Simulation summary

Crystal; Case; Theory; Remark; Chemisorption or physisorption energy (negative if bound) [eV]; Adsorption energy relative to that on the clean surface (positive = destabilized) [eV]
Mo(C6H6)2 adsorbed on Mo(110) precovered with 1.1 C6H6 per nm²; 1.75 nm² cell; rev-vdW-DF2; this method missed its lab check on clean surfaces; -1.75; 0.28